{"compound": "monoclinic HfO2", "system": "Al_Hf–V_O, charge +2, spin 1/2, on the O site with 3 Hf at a mean 2.08 Å, about C1 symmetry, nucleus: Hf with 7 O at 2.03 to 2.26 Å, 4.32 Å from the atom with the most spin", "method": "DD-PBE0 on HSE06 geometries", "integrated spin magnetization in the atom's Voronoi volume [electrons]": 0.003}
{"compound": "diamond cubic Si", "space_group": "Fd-3m", "system": "C_i–O_i, charge +1, spin 1/2, about Cs symmetry, nucleus: Si with 4 Si at 2.32 to 2.36 Å, 3.42 Å from the atom with the most spin, mean of 2 alike", "method": "r2SCAN on HSE06 geometries", "remark": "sensitive to the k-mesh", "integrated spin magnetization in the atom's Voronoi volume [electrons]": 0.040}